UB2O6 (C2), sheet, 3 layers; HSE06+D3(BJ); ionization potential (IP) 9.28 eV